Calculated properties

| Compound | Case | Functional | Remark | E_kin of the slab at 42.3 fs [eV] | E_kin of the slab at 54 fs [eV] | E_kin of the slab at 111.3 fs [eV] | E_kin of the slab at 228.4 fs [eV] | E_kin of the slab at 354.4 fs [eV] | E_kin of the slab at 522.4 fs [eV] |
|---|---|---|---|---|---|---|---|---|---|
| bare Si(100)-p(2×2) surface with asymmetric dimers | one impact of a neutral 50 eV Xe atom, incident perpendicular to a 0 K slab, targeted 0.1 Å from the uppermost Si atom, undeflected path passing 0.10 Å from a top Si atom and 1.82 Å from one 1.4 Å below the top, depths positive below and negative above the uppermost host atom | r2SCAN molecular dynamics | one trajectory, not a mean | 21.18 | 23.98 | 15.76 | 9.38 | 7.89 | 6.75 |